When La4PdNi (P4/mcc) is calculated with HSE06, the DOS near E_F (about ±0.4 eV) is 0.917 states/eV per atom.
When Sb substituting for Se (next to 2 Ta and 1 Zr) in Zr2TaSe6 (P-1) (1 in 24) is calculated with r2SCAN, the DOS near E_F (about ±0.4 eV) is 0.300 states/eV per atom.
When substitutional Mo on the Nb site (site 3 of 3) in VNb5 (C2/m, #12) (1/20 substitution) is calculated with r2SCAN, the DOS near E_F (about ±0.4 eV) is 1.336 states/eV per atom.
When a neutral N vacancy (next to 1 Cr and 5 Ti) in CrTi4CN4 (C2/m, #12) (30-atom supercell) is calculated with PBEsol (remark: not the ground state), the DOS near E_F (about ±0.4 eV) is 0.434 states/eV per atom, the spin polarization near the Fermi level is 0.00 %, the net spin magnetization integrated over the cell is 4.458 Bohr magnetons and the maximum local spin moment is 1.672 Bohr magnetons.
We ran HSE06 on Sn substituting for Nb in ZrNbMoIr (F-43m) (25% Sn) and found that its DOS near E_F (about ±0.4 eV) is 0.277 states/eV per atom.
When a neutral Fe vacancy (site 1 of 2) in Fe6AlGe (P-6m2) (24-atom cell) is calculated with HISS (remark: doubtful: the cells may be in different spin or electronic states, so their differences needn't come from the stated change), the DOS near E_F (about ±0.4 eV) is 0.273 states/eV per atom, the spin polarization near the Fermi level is -11.53 %, the net spin magnetization integrated over the cell is 48.26 Bohr magnetons and the maximum local spin moment is 3.148 Bohr magnetons.
We ran HSE06+D3(BJ) on a neutral Cu interstitial defect in TiHf2Te6 (R-3, #148) (36-atom supercell) and found that its DOS near E_F (about ±0.4 eV) is 0.280 states/eV per atom.
When a neutral N interstitial defect in TiZrSi (P4/nmm, #129) (24-atom supercell) is calculated with MGGAC, the DOS near E_F (about ±0.4 eV) is 0.621 states/eV per atom.